Computed values

SrMg2TcN4 (Pmn21) was studied in hybrid DFT (HSE06), where its calculated smallest valence-to-conduction band separation at the same k-point equals 1.39 eV. Within hybrid DFT (HSE06), tetragonal BaFSbTe2 (P4/nmm) is found to have a calculated smallest valence-to-conduction band separation at the same k-point of 0.27 eV, a calculated band gap with SOC of 0.11 eV and a calculated minimum direct band gap with spin-orbit coupling of 0.11 eV. Within hybrid DFT (HSE06), monoclinic barium magnesium phosphide Ba2Mg2P3 (C2/m) is found to have a calculated smallest valence-to-conduction band separation at the same k-point of 0.97 eV and a calculated band gap with SOC of 0.93 eV. Within hybrid DFT (HSE06), triclinic barium europium bismuth oxide Ba2EuBiO6 (P-1) is found to have a calculated smallest valence-to-conduction band separation at the same k-point of 3.62 eV. Ba2CaCuMo2F14 (C2/c) was studied in hybrid DFT (HSE06), where its calculated smallest valence-to-conduction band separation at the same k-point equals 2.40 eV. Within r2SCAN+rVV10, triclinic S6Sb2Tl2U (P-1) is found to have a calculated smallest valence-to-conduction band separation at the same k-point of 0.89 eV and a calculated band gap with SOC of 0.74 eV. Within hybrid DFT (HSE06), Sm6RuO12 (R-3) (remark: 4f levels left out) is found to have a calculated smallest valence-to-conduction band separation at the same k-point of 1.03 eV. rhombohedral AgAsO3 (R-3) was studied in DFT (r2SCAN), where its calculated smallest valence-to-conduction band separation at the same k-point equals 1.02 eV. Cs6Br2Cl3F (C2/m) was studied in hybrid DFT (HSE06), where its calculated smallest valence-to-conduction band separation at the same k-point equals 5.80 eV, its calculated band gap with SOC equals 5.66 eV and its calculated minimum direct band gap with spin-orbit coupling equals 5.66 eV. monoclinic potassium silver magnesium bromide K2Ag2MgBr6 (C2/m) was studied in hybrid DFT (HSE06), where its calculated smallest valence-to-conduction band separation at the same k-point equals 3.34 eV and its calculated band gap with SOC equals 3.32 eV. Within hybrid DFT (HSE06), SrErNpO6 (P-31c) (remark: 4f levels left out) is found to have a calculated smallest valence-to-conduction band separation at the same k-point of 3.22 eV, a calculated band gap with SOC of 2.86 eV and a calculated minimum direct band gap with spin-orbit coupling of 2.88 eV. rhombohedral BN2Nd (R-3c) was studied in hybrid DFT (HSE06) (remark: 4f levels left out), where its calculated smallest valence-to-conduction band separation at the same k-point equals 3.20 eV.